DFT results

Within r²SCAN, Pb4S2SeTe in C2, monoclinic is found to have a computed widest gap in the density of states around EF of 0.725 eV and a computed HOMO-LUMO gap of 0.725 eV.
A sheet of CuF3 was studied in HSE, where its computed widest gap in the density of states around EF equals 3.781 eV and its largest local magnetic moment (spin contribution) equals 1.284 μB.
Cd3AsI3 in Pm, monoclinic was studied in HSE, where its computed widest gap in the density of states around EF equals 1.790 eV and its computed HOMO-LUMO gap equals 1.790 eV.
Hg at the Ga position (site 3 of 3) in Ga7P3As4 in R3, rhombohedral (1 in 14) was studied in r2SCAN+rVV10, where its computed widest gap in the density of states around EF equals 1.199 eV and its computed HOMO-LUMO gap equals 0.000 eV.
Within GW (G0W0@r2SCAN), a neutral Br-on-La antisite defect in La2GeBr2 in P-3m1, trigonal (35-atom cell) is found to have a computed widest gap in the density of states around EF of 0.628 eV and a computed HOMO-LUMO gap of 0.628 eV.
Within HSE, In2Al4P5Sb in Cm, monoclinic is found to have a computed widest gap in the density of states around EF of 1.063 eV and a computed HOMO-LUMO gap of 1.063 eV.
Within HSE, a neutral S-on-Pb antisite defect (site 1 of 2) in Pb3SnS4 in Amm2, orthorhombic (24-atom cell) (remark: doubtful) is found to have a computed widest gap in the density of states around EF of 0.579 eV.
Within HSEsol, a neutral In vacancy (site 1 of 2) in ScIn4GaN6 in P3 (36-atom cell) is found to have a computed widest gap in the density of states around EF of 1.127 eV, a computed HOMO-LUMO gap of 1.127 eV, a total magnetic moment per cell of 3 μB and a largest local magnetic moment (spin contribution) of 0.754 μB.
Within RS-DDH, Bi at the Ag position (site 2 of 2) in Ag3PSe4 in Pmn2_1, orthorhombic (1 in 12) is found to have a computed widest gap in the density of states around EF of 1.374 eV and a computed HOMO-LUMO gap of 1.374 eV.
Within HSE, I substituting for Se (3-fold site) in Na2TaVSe4 in P-6m2 (1 in 16) (remark: doubtful) is found to have a computed widest gap in the density of states around EF of 0.375 eV, a computed HOMO-LUMO gap of 0.375 eV, a total magnetic moment per cell of 5 μB and a largest local magnetic moment (spin contribution) of 2.156 μB.
A neutral H vacancy in CoC6N6H3 in P-31m, trigonal (32-atom cell) was studied in HISS, where its computed widest gap in the density of states around EF equals 5.911 eV, its computed HOMO-LUMO gap equals 0.757 eV and its total magnetic moment per cell equals 1 μB.
A neutral Zn vacancy in MgCdZnO3 in P-4m2 (48-atom cell) was studied in DD-PBE0 (remark: doubtful), where its computed widest gap in the density of states around EF equals 1.926 eV.
A neutral Si vacancy (site 1 of 2) in BaSr2Mn2Si4O14 in C2, monoclinic (46-atom cell) was studied in HSE (remark: doubtful), where its computed widest gap in the density of states around EF equals 2.390 eV, its computed HOMO-LUMO gap equals 2.390 eV, its total magnetic moment per cell equals 12 μB and its largest local magnetic moment (spin contribution) equals 3.262 μB.
Rb5SrK2Zn4Ge4 in Cm (far pair) was studied in PBEsol+D3(BJ), where its computed widest gap in the density of states around EF equals 0.223 eV and its computed HOMO-LUMO gap equals 0.000 eV.
Within r²SCAN, In at the Ag position in Ag2O3 in Fdd2, orthorhombic (25% In) is found to have a computed widest gap in the density of states around EF of 0.620 eV and a computed HOMO-LUMO gap of 0.620 eV.
Within GGA-PBEsol, Lu at the Y position in Y2C3N6 in C2/m, monoclinic (1 in 8) is found to have a computed widest gap in the density of states around EF of 2.352 eV and a computed HOMO-LUMO gap of 2.352 eV.